{"compound": "gaseous GeMe4", "system": "name: tetramethylgermane", "method": "r2SCAN-D4//ωB97X-D3(BJ)", "remark": "not checked against measurements", "vertical ionization energy [eV]": 9.64, "adiabatic ionization energy [eV]": 8.77}
{"compound": "gaseous ScBr", "system": "name: scandium monobromide", "method": "r2SCAN-D4//ωB97X-D3(BJ)", "remark": "not checked against measurements; a ground state's spin is unsure", "vertical ionization energy [eV]": 6.58, "adiabatic ionization energy [eV]": 6.54, "vertical electron affinity [eV]": 0.98, "adiabatic electron affinity [eV]": 1.02}
{"compound": "gaseous GeH3Me", "system": "name: methylgermane", "method": "ωB97M-V//ωB97X-D3(BJ)", "remark": "not checked against measurements", "vertical ionization energy [eV]": 11.25, "adiabatic ionization energy (the cation is in loosely held pieces) [eV]": 9.62}
{"compound": "gaseous RuClBr2", "system": "name: dibromochlororuthenium", "method": "r2SCAN-D4//ωB97X-D3(BJ)", "remark": "not checked against measurements", "vertical ionization energy [eV]": 8.99, "vertical electron affinity [eV]": 2.78, "adiabatic electron affinity [eV]": 3.41, "anion vertical detachment energy [eV]": 3.76}
{"compound": "gaseous ReO", "system": "name: rhenium monoxide", "method": "ωB97M-V//ωB97X-D3(BJ)", "remark": "a ground state's spin is unsure; lacks the spin-orbit correction", "vertical ionization energy [eV]": 8.53}
{"compound": "gaseous HfH(vinyl)3", "system": "name: hydridotrivinylhafnium", "method": "CCSD(T)//ωB97X-D3(BJ)", "remark": "not checked against measurements", "vertical ionization energy [eV]": 9.64, "adiabatic ionization energy (the cation is rearranged) [eV]": 6.65, "adiabatic electron affinity (the anion is rearranged) [eV]": 0.32, "anion vertical detachment energy (the anion is rearranged) [eV]": 0.49}
{"compound": "gaseous C2F", "system": "name: fluoroethynyl radical", "method": "r2SCAN-D4//ωB97X-D3(BJ)", "remark": "not checked against measurements", "vertical ionization energy [eV]": 11.20, "vertical electron affinity [eV]": 2.85, "anion vertical detachment energy [eV]": 3.29}
{"compound": "gaseous 4-NCC6H4NH2", "system": "name: 4-aminobenzonitrile", "method": "ωB97M-V//ωB97X-D3(BJ)", "vertical ionization energy [eV]": 8.38, "adiabatic ionization energy [eV]": 8.12}